Computed values

According to LDA, GaAl₂B₂N₅ (space group Imm2) (remark: doubtful: it includes the strain energy of another functional's geometry) has a formation energy of -1.19 eV/atom.
According to PBEsol, the (10-11) face of Fe₄Co (space group P-3m1) (8.4 Å thick film) (remark: doubtful) has a total magnetic moment per atom of 0.83 μB per atom.
According to r2SCAN, a neutral Al monovacancy (site 1 of 2) in CdAl₂SnO₆ (space group R3) (supercell of 40 atoms) has a mean outward NN displacement Δr around the defect of 0.207 Å and a maximum change in position of a host atom of 0.449 Å.
At the MS-B86bl level, CaY4Rh5 (space group P4/mmm) shows a calculated VBM–CBM gap of 0.00 eV.